With MS1, we obtain for Ta5Hf2 [I4/mmm] (in the unit cell of Ta5Nb2) an average DOS within approximately ±0.2 eV of the Fermi level of 1.374 states/eV per atom.

With LDA, we obtain for BaZrN2 [R-3m] (+1.6% biaxial strain in (10-10), no Poisson relaxation) (remark: doubtful: the average over energy may be far from the value at the Fermi level itself, and can even change the other way) an average DOS within approximately ±0.2 eV of the Fermi level of 0.172 states/eV per atom.

With optB88-vdW, we obtain for TaNb3AsP3 [Cm] an average DOS within approximately ±0.2 eV of the Fermi level of 0.145 states/eV per atom.

Calculations on D022 NbAl3 [I4/mmm] (+1% biaxial strain in the (110) plane) with LDA yield an average DOS within approximately ±0.2 eV of the Fermi level of 0.164 states/eV per atom, an average vF of 2.927 10⁵ m/s, a strain-induced change in total energy of 3.199 meV/atom and an average of the two in-plane principal stresses (tension taken as positive) of 3.382 GPa.

With GGA-PBEsol, we obtain for W2Pd3Pt3 [C222] an average DOS within approximately ±0.2 eV of the Fermi level of 0.653 states/eV per atom, a shear modulus (VRH average) of 121.8 GPa, a Young's modulus (Voigt–Reuss–Hill average) of 320.8 GPa, a Hill-averaged Poisson ratio of 0.316, a polycrystalline longitudinal elastic wave velocity vl of 5.032 km s⁻¹ and a polycrystalline shear wave velocity of 2.609 km s⁻¹.

Calculations on V6NiBi2 [P-62m] with HSE yield an average DOS within approximately ±0.2 eV of the Fermi level of 0.483 states/eV per atom.

Calculations on Al3P2As [Immm] with LDA yield an average DOS within approximately ±0.2 eV of the Fermi level of 0.351 states/eV per atom.

Calculations on GeBiSe [C2/m] (in the unit cell of GeSbSe) with LDA yield an average DOS within approximately ±0.2 eV of the Fermi level of 0.188 states/eV per atom.